Simulation summary

Task: estimate the vdW-DF2 result for the (0 1 0) surface plane of niobium dioxide (NbO2) (space group P-1, no. 2) (8.6 Å film).
Answer: average DOS within approximately ±0.2 eV of the Fermi level 0.197 states/eV per atom

Q: What does DFT (PBEsol) give for As substituting for Sb in Ti10Al3Sb3 (space group P-62m) (1 in 6)?
A: The substitution energy is -0.99 eV.